Compound & Space group & System & Method & Remark & Result & observed \\
\hline
Sc$_{2}$Pt$_{2}$O$_{7}$(110) surface & Fd$\bar{3}$m, cubic & - & r2SCAN meta-GGA & - & specific surface energy 1.78 J/m2 & - \\
LaTlO$_{3}$ & P3m1, trigonal & - & HSE06 hybrid DFT & - & calculated E$_{g}$ (direct) 1.74 eV & - \\
GaCuBa(110) surface & P2$_{1}$3, cubic & - & r2SCAN meta-GGA & - & WF 2.26 eV & - \\
Fe$_{7}$InP$_{8}$O$_{28}$ & P1, triclinic & - & r2SCAN+U & - & enthalpy of formation -2.20 eV/atom & - \\
CuSiP2 & I-42d & (110) surface & r2SCAN meta-GGA & - & specific surface energy 0.88 J/m2 & - \\
V$_{2}$O$_{5}$ & P4/nmm, tetragonal & - & r2SCAN+rVV10 & - & self-trapping energy of the electron polaron 0.15 eV; electron polaron level below the CBM 0.62 eV & - \\
Al$_{12}$Ir$_{2}$Ni$_{9}$CoLa$_{12}$ & Pm, monoclinic & - & r2SCAN+rVV10 & - & incompressibility 86 GPa & - \\
YP3O9 & C2221 & - & r2SCAN meta-GGA & - & enthalpy of formation -2.72 eV/atom & - \\
ReTa$_{4}$N$_{3}$ & Amm2, orthorhombic & - & r2SCAN meta-GGA & - & mean atomic volume 12.2 A^3/atom & - \\
Cu$_{8}$Ni$_{10}$O & P$\bar{3}$m1, trigonal & - & r2SCAN meta-GGA & - & mean atomic volume 11.0 A^3/atom & - \\
WSc$_{2}$O$_{6}$ & P4$_{2}$/mnm, tetragonal & - & r2SCAN meta-GGA & - & ρ$_{calc}$ 5.82 g/cm^3; energy above the lowest-energy combination of other phases 9 meV/atom; cohesive energy E$_{c}$ 6.87 eV/atom & - \\
In$_{15}$BSbAs$_{15}$ & R3m, rhombohedral & - & HSEsol & - & enthalpy of formation -0.28 eV/atom & - \\
Re$_{3}$VC$_{2}$(10$\bar{1}$1) surface & P6$_{3}$/mmc, hexagonal & - & DFT (PBEsol) & - & specific surface energy 3.47 J/m2 & - \\
Pt4Sn3Ge & P63/mmc & - & r2SCAN meta-GGA & - & mean atomic volume 19.6 A^3/atom & - \\
BiCa$_{4}$Sr$_{12}$As$_{3}$Te$_{10}$ & Pm, monoclinic & - & r2SCAN+rVV10 & - & enthalpy of formation -1.79 eV/atom & - \\
CuKRbP & P2$_{1}$/m, monoclinic & - & r2SCAN+rVV10 & - & ρ$_{calc}$ 3.39 g/cm^3; energy above the lowest-energy combination of other phases 0 meV/atom; cohesive energy E$_{c}$ 2.77 eV/atom & - \\
RuSbI & P2$_{1}$3, cubic & - & HSE06 hybrid DFT & - & calculated band-gap energy 0.97 eV & - \\
GeW$_{2}$AsSe$_{4}$ & P$\bar{6}$, hexagonal & - & HSE06 hybrid DFT & - & calculated E$_{g}$ (direct) 1.73 eV; calculated E$_{g}$^SOC 1.21 eV & - \\
AgK$_{2}$SbS$_{3}$(210) surface & P2$_{1}$3, cubic & - & r2SCAN+rVV10 & perhaps lowered by a distortion & specific surface energy 0.41 J/m2 & - \\
NiAs-type VP & P63/mmc & - & r2SCAN meta-GGA & - & enthalpy of formation -0.92 eV/atom & formation enthalpy -255.2 kJ/mol (298 K) \\
Ti$_{3}$Al$_{2}$Ca$_{3}$O$_{12}$ & Ia$\bar{3}$d, cubic & - & DFT (PBEsol) & - & incompressibility 134 GPa & - \\
Mg$_{2}$SrGe$_{2}$ & I4/mmm, tetragonal & - & r2SCAN meta-GGA & - & mean atomic volume 23.4 A^3/atom & - \\
PtGe$_{5}$As$_{2}$(10$\bar{1}$) surface & P$\bar{1}$, triclinic & - & r2SCAN+rVV10 & - & specific surface energy 1.08 J/m2 & - \\
Cu$_{3}$PS$_{4}$ & Pmn2$_{1}$, orthorhombic & - & r2SCAN meta-GGA & - & enthalpy of formation -0.38 eV/atom & - \\